{"compound": "gaseous Ni(Me-amd)2", "system": "10 Pa in 100 Pa of N2, Me-amd: N,N'-dimethylacetamidinate", "method": "unimolecular rate theory on CCSD(T)//PBE0-D3(BJ)", "remark": "the same calculation in ωB97M-V missed its lab check on main-group rates; the fastest channel needs a change of spin, so may be far slower", "log10 of the upper-bound overall first-order rate of one-step unimolecular decomposition in s⁻¹ at 100 °C": -15.6, "log10 of the upper-bound overall first-order rate of one-step unimolecular decomposition in s⁻¹ at 200 °C": -9.3, "log10 of the upper-bound overall first-order rate of one-step unimolecular decomposition in s⁻¹ at 300 °C": -5.1, "log10 of the upper-bound overall first-order rate of one-step unimolecular decomposition in s⁻¹ at 400 °C": -1.8, "lower bound on decomposition temperature T_dec, defined by a total one-step unimolecular rate of 0.01 s⁻¹ [°C]": 390}
{"compound": "gaseous PH3", "system": "10 Pa in a N2 background of 100 Pa", "method": "unimolecular rate theory on PBE0-D3(BJ)", "remark": "the same calculation in ωB97M-V missed its lab check on main-group rates", "log10 of the upper-bound overall first-order rate of one-step unimolecular decomposition in s⁻¹ at 100 °C": -35.0, "log10 of the upper-bound overall first-order rate of one-step unimolecular decomposition in s⁻¹ at 200 °C": -25.3, "log10 of the upper-bound overall first-order rate of one-step unimolecular decomposition in s⁻¹ at 300 °C": -19.0, "log10 of the upper-bound overall first-order rate of one-step unimolecular decomposition in s⁻¹ at 400 °C": -14.6}
{"compound": "gaseous Ru(Me-amd)2(CO)2", "system": "10 Pa in 100 Pa of N2, Me-amd: N,N'-dimethylacetamidinate", "method": "unimolecular rate theory on ωB97M-V//PBE0-D3(BJ)", "remark": "this method missed its lab check on main-group rates", "log10 of the upper-bound overall first-order rate of one-step unimolecular decomposition in s⁻¹ at 100 °C": -3.7, "log10 of the upper-bound overall first-order rate of one-step unimolecular decomposition in s⁻¹ at 200 °C": 1.1, "log10 of the upper-bound overall first-order rate of one-step unimolecular decomposition in s⁻¹ at 300 °C": 4.2, "log10 of the upper-bound overall first-order rate of one-step unimolecular decomposition in s⁻¹ at 400 °C": 6.2, "lower bound on decomposition temperature T_dec, defined by a total one-step unimolecular rate of 0.01 s⁻¹ [°C]": 130}
{"compound": "gaseous Ru(PhEt)(chd)", "system": "10 Pa in 100 Pa of N2, PhEt: ethylbenzene, chd: 1,3-cyclohexadiene", "method": "unimolecular rate theory on ωB97M(2)//PBE0-D3(BJ)", "remark": "the same calculation in ωB97M-V missed its lab check on main-group rates; faster routes may be missing; far from the other functionals", "log10 of the upper-bound overall first-order rate of one-step unimolecular decomposition in s⁻¹ at 100 °C": -30.4, "log10 of the upper-bound overall first-order rate of one-step unimolecular decomposition in s⁻¹ at 200 °C": -19.7, "log10 of the upper-bound overall first-order rate of one-step unimolecular decomposition in s⁻¹ at 300 °C": -12.7, "log10 of the upper-bound overall first-order rate of one-step unimolecular decomposition in s⁻¹ at 400 °C": -7.9, "lower bound on decomposition temperature T_dec, defined by a total one-step unimolecular rate of 0.01 s⁻¹ [°C]": 580}
{"compound": "gaseous Si2H6", "system": "10 Pa in a N2 background of 100 Pa", "method": "unimolecular rate theory on PBE0-D3(BJ)", "remark": "the same calculation in ωB97M-V missed its lab check on main-group rates", "log10 of the upper-bound overall first-order rate of one-step unimolecular decomposition in s⁻¹ at 100 °C": -16.7, "log10 of the upper-bound overall first-order rate of one-step unimolecular decomposition in s⁻¹ at 200 °C": -9.8, "log10 of the upper-bound overall first-order rate of one-step unimolecular decomposition in s⁻¹ at 300 °C": -5.4, "log10 of the upper-bound overall first-order rate of one-step unimolecular decomposition in s⁻¹ at 400 °C": -2.5, "lower bound on decomposition temperature T_dec, defined by a total one-step unimolecular rate of 0.01 s⁻¹ [°C]": 420}
{"compound": "gaseous BH2N(C(CH3)(NCH3))(CH3)", "system": "10 Pa in a N2 background of 100 Pa", "method": "unimolecular rate theory on CCSD(T)//PBE0-D3(BJ)", "remark": "the same calculation in ωB97M-V missed its lab check on main-group rates; faster routes may be missing", "log10 of the upper-bound overall first-order rate of one-step unimolecular decomposition in s⁻¹ at 100 °C": -17.6, "log10 of the upper-bound overall first-order rate of one-step unimolecular decomposition in s⁻¹ at 200 °C": -10.1, "log10 of the upper-bound overall first-order rate of one-step unimolecular decomposition in s⁻¹ at 300 °C": -5.2, "log10 of the upper-bound overall first-order rate of one-step unimolecular decomposition in s⁻¹ at 400 °C": -1.7, "lower bound on decomposition temperature T_dec, defined by a total one-step unimolecular rate of 0.01 s⁻¹ [°C]": 390}
{"compound": "gaseous BH2OC(CH3)(CHC(CH3)(O))", "system": "10 Pa in a N2 background of 100 Pa", "method": "unimolecular rate theory on PBE0-D3(BJ)", "remark": "the same calculation in ωB97M-V missed its lab check on main-group rates; faster routes may be missing", "log10 of the upper-bound overall first-order rate of one-step unimolecular decomposition in s⁻¹ at 100 °C": -16.0, "log10 of the upper-bound overall first-order rate of one-step unimolecular decomposition in s⁻¹ at 200 °C": -9.1, "log10 of the upper-bound overall first-order rate of one-step unimolecular decomposition in s⁻¹ at 300 °C": -4.6, "log10 of the upper-bound overall first-order rate of one-step unimolecular decomposition in s⁻¹ at 400 °C": -1.4, "lower bound on decomposition temperature T_dec, defined by a total one-step unimolecular rate of 0.01 s⁻¹ [°C]": 380}
{"compound": "gaseous Mo((CH3)3CN)2Cl2", "system": "10 Pa in a N2 background of 100 Pa", "method": "unimolecular rate theory on CCSD(T)//PBE0-D3(BJ)", "remark": "the same calculation in ωB97M-V missed its lab check on main-group rates", "log10 of the upper-bound overall first-order rate of one-step unimolecular decomposition in s⁻¹ at 100 °C": -18.0, "log10 of the upper-bound overall first-order rate of one-step unimolecular decomposition in s⁻¹ at 200 °C": -10.0, "log10 of the upper-bound overall first-order rate of one-step unimolecular decomposition in s⁻¹ at 300 °C": -4.7, "log10 of the upper-bound overall first-order rate of one-step unimolecular decomposition in s⁻¹ at 400 °C": -1.0, "lower bound on decomposition temperature T_dec, defined by a total one-step unimolecular rate of 0.01 s⁻¹ [°C]": 370}
{"compound": "gaseous RuOF4", "system": "10 Pa in a N2 background of 100 Pa", "method": "unimolecular rate theory on ωB97M-V//PBE0-D3(BJ)", "remark": "this method missed its lab check on main-group rates", "log10 of the upper-bound overall first-order rate of one-step unimolecular decomposition in s⁻¹ at 100 °C": -20.3, "log10 of the upper-bound overall first-order rate of one-step unimolecular decomposition in s⁻¹ at 200 °C": -12.8, "log10 of the upper-bound overall first-order rate of one-step unimolecular decomposition in s⁻¹ at 300 °C": -8.1, "log10 of the upper-bound overall first-order rate of one-step unimolecular decomposition in s⁻¹ at 400 °C": -4.8, "lower bound on decomposition temperature T_dec, defined by a total one-step unimolecular rate of 0.01 s⁻¹ [°C]": 530}
{"compound": "gaseous cyclo[CH(CH2CH3)CH2CH2CH2CH2CH2]", "system": "10 Pa in a N2 background of 100 Pa", "method": "unimolecular rate theory on ωB97M(2)//PBE0-D3(BJ)", "remark": "the same calculation in ωB97M-V missed its lab check on main-group rates; faster routes may be missing", "log10 of the upper-bound overall first-order rate of one-step unimolecular decomposition in s⁻¹ at 100 °C": -31.4, "log10 of the upper-bound overall first-order rate of one-step unimolecular decomposition in s⁻¹ at 200 °C": -20.4, "log10 of the upper-bound overall first-order rate of one-step unimolecular decomposition in s⁻¹ at 300 °C": -13.2, "log10 of the upper-bound overall first-order rate of one-step unimolecular decomposition in s⁻¹ at 400 °C": -8.2, "lower bound on decomposition temperature T_dec, defined by a total one-step unimolecular rate of 0.01 s⁻¹ [°C]": 585}
{"compound": "gaseous Mo(acac)3", "system": "10 Pa in 100 Pa of N2, acac: acetylacetonate", "method": "unimolecular rate theory on ωB97M(2)//PBE0-D3(BJ)", "remark": "the same calculation in ωB97M-V missed its lab check on main-group rates", "log10 of the upper-bound overall first-order rate of one-step unimolecular decomposition in s⁻¹ at 100 °C": -23.6, "log10 of the upper-bound overall first-order rate of one-step unimolecular decomposition in s⁻¹ at 200 °C": -15.6, "log10 of the upper-bound overall first-order rate of one-step unimolecular decomposition in s⁻¹ at 300 °C": -10.4, "log10 of the upper-bound overall first-order rate of one-step unimolecular decomposition in s⁻¹ at 400 °C": -6.7, "lower bound on decomposition temperature T_dec, defined by a total one-step unimolecular rate of 0.01 s⁻¹ [°C]": 585}
{"compound": "gaseous CH3Br", "system": "10 Pa in 100 Pa of N2", "method": "unimolecular rate theory on r²SCAN-D4//PBE0-D3(BJ)", "remark": "the same calculation in ωB97M-V missed its lab check on main-group rates", "log10 of the upper-bound overall first-order rate of one-step unimolecular decomposition in s⁻¹ at 100 °C": -25.9, "log10 of the upper-bound overall first-order rate of one-step unimolecular decomposition in s⁻¹ at 200 °C": -18.0, "log10 of the upper-bound overall first-order rate of one-step unimolecular decomposition in s⁻¹ at 300 °C": -12.8, "log10 of the upper-bound overall first-order rate of one-step unimolecular decomposition in s⁻¹ at 400 °C": -9.2, "lower bound on decomposition temperature T_dec, defined by a total one-step unimolecular rate of 0.01 s⁻¹ [°C]": 770}
{"compound": "gaseous Sc(Me-amd)Cp2", "system": "10 Pa in 100 Pa of N2, Me-amd: N,N'-dimethylacetamidinate", "method": "unimolecular rate theory on CCSD(T)//PBE0-D3(BJ)", "remark": "the same calculation in ωB97M-V missed its lab check on main-group rates; faster routes may be missing", "log10 of the upper-bound overall first-order rate of one-step unimolecular decomposition in s⁻¹ at 100 °C": -22.6, "log10 of the upper-bound overall first-order rate of one-step unimolecular decomposition in s⁻¹ at 200 °C": -14.2, "log10 of the upper-bound overall first-order rate of one-step unimolecular decomposition in s⁻¹ at 300 °C": -9.4, "log10 of the upper-bound overall first-order rate of one-step unimolecular decomposition in s⁻¹ at 400 °C": -6.0, "lower bound on decomposition temperature T_dec, defined by a total one-step unimolecular rate of 0.01 s⁻¹ [°C]": 575}
{"compound": "gaseous Al(CH3CH(CH2)CH3)2(CH2CHCH2)", "system": "10 Pa in a N2 background of 100 Pa", "method": "unimolecular rate theory on r²SCAN-D4//PBE0-D3(BJ)", "remark": "the same calculation in ωB97M-V missed its lab check on main-group rates", "log10 of the upper-bound overall first-order rate of one-step unimolecular decomposition in s⁻¹ at 100 °C": -1.3, "log10 of the upper-bound overall first-order rate of one-step unimolecular decomposition in s⁻¹ at 200 °C": 1.8, "log10 of the upper-bound overall first-order rate of one-step unimolecular decomposition in s⁻¹ at 300 °C": 3.8, "log10 of the upper-bound overall first-order rate of one-step unimolecular decomposition in s⁻¹ at 400 °C": 5.3, "lower bound on decomposition temperature T_dec, defined by a total one-step unimolecular rate of 0.01 s⁻¹ [°C]": 80}
{"compound": "gaseous CH3CH(CH3)NCHCH3", "system": "10 Pa in a N2 background of 100 Pa", "method": "unimolecular rate theory on CCSD(T)//PBE0-D3(BJ)", "remark": "the same calculation in ωB97M-V missed its lab check on main-group rates; faster routes may be missing", "log10 of the upper-bound overall first-order rate of one-step unimolecular decomposition in s⁻¹ at 100 °C": -23.5, "log10 of the upper-bound overall first-order rate of one-step unimolecular decomposition in s⁻¹ at 200 °C": -14.2, "log10 of the upper-bound overall first-order rate of one-step unimolecular decomposition in s⁻¹ at 300 °C": -8.2, "log10 of the upper-bound overall first-order rate of one-step unimolecular decomposition in s⁻¹ at 400 °C": -4.0, "lower bound on decomposition temperature T_dec, defined by a total one-step unimolecular rate of 0.01 s⁻¹ [°C]": 460}
{"compound": "gaseous Ti(C6H6)2", "system": "10 Pa in a N2 background of 100 Pa", "method": "unimolecular rate theory on r²SCAN-D4//PBE0-D3(BJ)", "remark": "the same calculation in ωB97M-V missed its lab check on main-group rates; the fastest channel needs a change of spin, so may be far slower; a ground state's spin is unsure", "log10 of the upper-bound overall first-order rate of one-step unimolecular decomposition in s⁻¹ at 100 °C": -23.5, "log10 of the upper-bound overall first-order rate of one-step unimolecular decomposition in s⁻¹ at 200 °C": -14.2, "log10 of the upper-bound overall first-order rate of one-step unimolecular decomposition in s⁻¹ at 300 °C": -8.2, "log10 of the upper-bound overall first-order rate of one-step unimolecular decomposition in s⁻¹ at 400 °C": -4.0, "lower bound on decomposition temperature T_dec, defined by a total one-step unimolecular rate of 0.01 s⁻¹ [°C]": 460}
{"compound": "gaseous Rh(acac)3", "system": "10 Pa in 100 Pa of N2, acac: acetylacetonate", "method": "unimolecular rate theory on ωB97M-V//PBE0-D3(BJ)", "remark": "this method missed its lab check on main-group rates", "log10 of the upper-bound overall first-order rate of one-step unimolecular decomposition in s⁻¹ at 100 °C": -16.6, "log10 of the upper-bound overall first-order rate of one-step unimolecular decomposition in s⁻¹ at 200 °C": -8.3, "log10 of the upper-bound overall first-order rate of one-step unimolecular decomposition in s⁻¹ at 300 °C": -3.0, "log10 of the upper-bound overall first-order rate of one-step unimolecular decomposition in s⁻¹ at 400 °C": 0.8, "lower bound on decomposition temperature T_dec, defined by a total one-step unimolecular rate of 0.01 s⁻¹ [°C]": 325}
{"compound": "gaseous P(CH3)3", "system": "10 Pa in a N2 background of 100 Pa", "method": "unimolecular rate theory on r²SCAN-D4//PBE0-D3(BJ)", "remark": "the same calculation in ωB97M-V missed its lab check on main-group rates", "log10 of the upper-bound overall first-order rate of one-step unimolecular decomposition in s⁻¹ at 100 °C": -20.3, "log10 of the upper-bound overall first-order rate of one-step unimolecular decomposition in s⁻¹ at 200 °C": -12.0, "log10 of the upper-bound overall first-order rate of one-step unimolecular decomposition in s⁻¹ at 300 °C": -6.6, "log10 of the upper-bound overall first-order rate of one-step unimolecular decomposition in s⁻¹ at 400 °C": -2.9, "lower bound on decomposition temperature T_dec, defined by a total one-step unimolecular rate of 0.01 s⁻¹ [°C]": 430}
{"compound": "gaseous CH3C(CH2)NH2", "system": "10 Pa in a N2 background of 100 Pa", "method": "unimolecular rate theory on ωB97M(2)//PBE0-D3(BJ)", "remark": "the same calculation in ωB97M-V missed its lab check on main-group rates; faster routes may be missing", "log10 of the upper-bound overall first-order rate of one-step unimolecular decomposition in s⁻¹ at 100 °C": -35.9, "log10 of the upper-bound overall first-order rate of one-step unimolecular decomposition in s⁻¹ at 200 °C": -24.8, "log10 of the upper-bound overall first-order rate of one-step unimolecular decomposition in s⁻¹ at 300 °C": -17.5, "log10 of the upper-bound overall first-order rate of one-step unimolecular decomposition in s⁻¹ at 400 °C": -12.4, "lower bound on decomposition temperature T_dec, defined by a total one-step unimolecular rate of 0.01 s⁻¹ [°C]": 765}
{"compound": "gaseous SiBrI3", "system": "10 Pa in a N2 background of 100 Pa", "method": "unimolecular rate theory on CCSD(T)//PBE0-D3(BJ)", "remark": "the same calculation in ωB97M-V missed its lab check on main-group rates", "log10 of the upper-bound overall first-order rate of one-step unimolecular decomposition in s⁻¹ at 100 °C": -21.8, "log10 of the upper-bound overall first-order rate of one-step unimolecular decomposition in s⁻¹ at 200 °C": -14.3, "log10 of the upper-bound overall first-order rate of one-step unimolecular decomposition in s⁻¹ at 300 °C": -9.5, "log10 of the upper-bound overall first-order rate of one-step unimolecular decomposition in s⁻¹ at 400 °C": -6.2, "lower bound on decomposition temperature T_dec, defined by a total one-step unimolecular rate of 0.01 s⁻¹ [°C]": 605}
{"compound": "gaseous MoH2Cp2", "system": "10 Pa in 100 Pa of N2", "method": "unimolecular rate theory on ωB97M(2)//PBE0-D3(BJ)", "remark": "the same calculation in ωB97M-V missed its lab check on main-group rates; the fastest channel needs a change of spin, so may be far slower", "log10 of the upper-bound overall first-order rate of one-step unimolecular decomposition in s⁻¹ at 100 °C": -9.2, "log10 of the upper-bound overall first-order rate of one-step unimolecular decomposition in s⁻¹ at 200 °C": -4.0, "log10 of the upper-bound overall first-order rate of one-step unimolecular decomposition in s⁻¹ at 300 °C": -0.6, "log10 of the upper-bound overall first-order rate of one-step unimolecular decomposition in s⁻¹ at 400 °C": 1.8, "lower bound on decomposition temperature T_dec, defined by a total one-step unimolecular rate of 0.01 s⁻¹ [°C]": 255}
{"compound": "gaseous cyclo[CH2CH2CH2CH2CH2CH2CH2CH2]", "system": "10 Pa in a N2 background of 100 Pa", "method": "unimolecular rate theory on PBE0-D3(BJ)", "remark": "the same calculation in ωB97M-V missed its lab check on main-group rates; faster routes may be missing", "log10 of the upper-bound overall first-order rate of one-step unimolecular decomposition in s⁻¹ at 100 °C": -35.0, "log10 of the upper-bound overall first-order rate of one-step unimolecular decomposition in s⁻¹ at 200 °C": -23.9, "log10 of the upper-bound overall first-order rate of one-step unimolecular decomposition in s⁻¹ at 300 °C": -16.6, "log10 of the upper-bound overall first-order rate of one-step unimolecular decomposition in s⁻¹ at 400 °C": -11.5, "lower bound on decomposition temperature T_dec, defined by a total one-step unimolecular rate of 0.01 s⁻¹ [°C]": 720}
{"compound": "gaseous MoO2Br2", "system": "10 Pa in a N2 background of 100 Pa", "method": "unimolecular rate theory on r²SCAN-D4//PBE0-D3(BJ)", "remark": "the same calculation in ωB97M-V missed its lab check on main-group rates", "log10 of the upper-bound overall first-order rate of one-step unimolecular decomposition in s⁻¹ at 100 °C": -34.6, "log10 of the upper-bound overall first-order rate of one-step unimolecular decomposition in s⁻¹ at 200 °C": -24.1, "log10 of the upper-bound overall first-order rate of one-step unimolecular decomposition in s⁻¹ at 300 °C": -17.5, "log10 of the upper-bound overall first-order rate of one-step unimolecular decomposition in s⁻¹ at 400 °C": -12.9}
{"compound": "gaseous Co(CH2CHCH2)(CO)3", "system": "10 Pa in a N2 background of 100 Pa", "method": "unimolecular rate theory on PBE0-D3(BJ)", "remark": "the same calculation in ωB97M-V missed its lab check on main-group rates", "log10 of the upper-bound overall first-order rate of one-step unimolecular decomposition in s⁻¹ at 100 °C": 2.8, "log10 of the upper-bound overall first-order rate of one-step unimolecular decomposition in s⁻¹ at 200 °C": 4.9, "log10 of the upper-bound overall first-order rate of one-step unimolecular decomposition in s⁻¹ at 300 °C": 5.8, "log10 of the upper-bound overall first-order rate of one-step unimolecular decomposition in s⁻¹ at 400 °C": 6.3}
{"compound": "gaseous CH3CH(CH3)NC(CH3)NC(CH3)CH3", "system": "10 Pa in a N2 background of 100 Pa", "method": "unimolecular rate theory on ωB97M-V//PBE0-D3(BJ)", "remark": "this method missed its lab check on main-group rates; faster routes may be missing", "log10 of the upper-bound overall first-order rate of one-step unimolecular decomposition in s⁻¹ at 100 °C": -23.9, "log10 of the upper-bound overall first-order rate of one-step unimolecular decomposition in s⁻¹ at 200 °C": -14.5, "log10 of the upper-bound overall first-order rate of one-step unimolecular decomposition in s⁻¹ at 300 °C": -8.3, "log10 of the upper-bound overall first-order rate of one-step unimolecular decomposition in s⁻¹ at 400 °C": -4.0, "lower bound on decomposition temperature T_dec, defined by a total one-step unimolecular rate of 0.01 s⁻¹ [°C]": 460}
{"compound": "gaseous CH2CHI", "system": "10 Pa in a N2 background of 100 Pa", "method": "unimolecular rate theory on PBE0-D3(BJ)", "remark": "the same calculation in ωB97M-V missed its lab check on main-group rates; faster routes may be missing", "log10 of the upper-bound overall first-order rate of one-step unimolecular decomposition in s⁻¹ at 100 °C": -22.1, "log10 of the upper-bound overall first-order rate of one-step unimolecular decomposition in s⁻¹ at 200 °C": -14.6, "log10 of the upper-bound overall first-order rate of one-step unimolecular decomposition in s⁻¹ at 300 °C": -9.7, "log10 of the upper-bound overall first-order rate of one-step unimolecular decomposition in s⁻¹ at 400 °C": -6.3, "lower bound on decomposition temperature T_dec, defined by a total one-step unimolecular rate of 0.01 s⁻¹ [°C]": 600}
{"compound": "gaseous Al(acac)I2", "system": "10 Pa in 100 Pa of N2, acac: acetylacetonate", "method": "unimolecular rate theory on PBE0-D3(BJ)", "remark": "the same calculation in ωB97M-V missed its lab check on main-group rates; faster routes may be missing", "log10 of the upper-bound overall first-order rate of one-step unimolecular decomposition in s⁻¹ at 100 °C": -28.1, "log10 of the upper-bound overall first-order rate of one-step unimolecular decomposition in s⁻¹ at 200 °C": -17.6, "log10 of the upper-bound overall first-order rate of one-step unimolecular decomposition in s⁻¹ at 300 °C": -11.7, "log10 of the upper-bound overall first-order rate of one-step unimolecular decomposition in s⁻¹ at 400 °C": -7.9, "lower bound on decomposition temperature T_dec, defined by a total one-step unimolecular rate of 0.01 s⁻¹ [°C]": 640}
{"compound": "gaseous CF3C(O)CCOH", "system": "10 Pa in a N2 background of 100 Pa", "method": "unimolecular rate theory on ωB97M(2)//PBE0-D3(BJ)", "remark": "the same calculation in ωB97M-V missed its lab check on main-group rates; faster routes may be missing", "log10 of the upper-bound overall first-order rate of one-step unimolecular decomposition in s⁻¹ at 100 °C": -24.0, "log10 of the upper-bound overall first-order rate of one-step unimolecular decomposition in s⁻¹ at 200 °C": -14.8, "log10 of the upper-bound overall first-order rate of one-step unimolecular decomposition in s⁻¹ at 300 °C": -8.9, "log10 of the upper-bound overall first-order rate of one-step unimolecular decomposition in s⁻¹ at 400 °C": -4.7, "lower bound on decomposition temperature T_dec, defined by a total one-step unimolecular rate of 0.01 s⁻¹ [°C]": 490}
{"compound": "gaseous CH2CCHCCH", "system": "10 Pa in 100 Pa of N2", "method": "unimolecular rate theory on r²SCAN-D4//PBE0-D3(BJ)", "remark": "the same calculation in ωB97M-V missed its lab check on main-group rates; faster routes may be missing", "log10 of the upper-bound overall first-order rate of one-step unimolecular decomposition in s⁻¹ at 100 °C": -26.9, "log10 of the upper-bound overall first-order rate of one-step unimolecular decomposition in s⁻¹ at 200 °C": -17.7, "log10 of the upper-bound overall first-order rate of one-step unimolecular decomposition in s⁻¹ at 300 °C": -11.7, "log10 of the upper-bound overall first-order rate of one-step unimolecular decomposition in s⁻¹ at 400 °C": -7.5, "lower bound on decomposition temperature T_dec, defined by a total one-step unimolecular rate of 0.01 s⁻¹ [°C]": 595}
{"compound": "gaseous IrH(PF3)4", "system": "10 Pa in a N2 background of 100 Pa", "method": "unimolecular rate theory on PBE0-D3(BJ)", "remark": "the same calculation in ωB97M-V missed its lab check on main-group rates", "log10 of the upper-bound overall first-order rate of one-step unimolecular decomposition in s⁻¹ at 100 °C": -4.4, "log10 of the upper-bound overall first-order rate of one-step unimolecular decomposition in s⁻¹ at 200 °C": 0.9, "log10 of the upper-bound overall first-order rate of one-step unimolecular decomposition in s⁻¹ at 300 °C": 4.3, "log10 of the upper-bound overall first-order rate of one-step unimolecular decomposition in s⁻¹ at 400 °C": 6.2, "lower bound on decomposition temperature T_dec, defined by a total one-step unimolecular rate of 0.01 s⁻¹ [°C]": 140}
{"compound": "gaseous cyclo[C(CH3)(SiH3)CHCHCHCH]", "system": "10 Pa in a N2 background of 100 Pa", "method": "unimolecular rate theory on PBE0-D3(BJ)", "remark": "the same calculation in ωB97M-V missed its lab check on main-group rates; faster routes may be missing", "log10 of the upper-bound overall first-order rate of one-step unimolecular decomposition in s⁻¹ at 100 °C": -17.3, "log10 of the upper-bound overall first-order rate of one-step unimolecular decomposition in s⁻¹ at 200 °C": -9.6, "log10 of the upper-bound overall first-order rate of one-step unimolecular decomposition in s⁻¹ at 300 °C": -4.6, "log10 of the upper-bound overall first-order rate of one-step unimolecular decomposition in s⁻¹ at 400 °C": -1.1, "lower bound on decomposition temperature T_dec, defined by a total one-step unimolecular rate of 0.01 s⁻¹ [°C]": 370}
{"compound": "gaseous CH3NHCN", "system": "10 Pa in a N2 background of 100 Pa", "method": "unimolecular rate theory on CCSD(T)//PBE0-D3(BJ)", "remark": "the same calculation in ωB97M-V missed its lab check on main-group rates; faster routes may be missing; the program warned about an electronic state", "log10 of the upper-bound overall first-order rate of one-step unimolecular decomposition in s⁻¹ at 100 °C": -27.0, "log10 of the upper-bound overall first-order rate of one-step unimolecular decomposition in s⁻¹ at 200 °C": -17.8, "log10 of the upper-bound overall first-order rate of one-step unimolecular decomposition in s⁻¹ at 300 °C": -11.9, "log10 of the upper-bound overall first-order rate of one-step unimolecular decomposition in s⁻¹ at 400 °C": -7.9, "lower bound on decomposition temperature T_dec, defined by a total one-step unimolecular rate of 0.01 s⁻¹ [°C]": 650}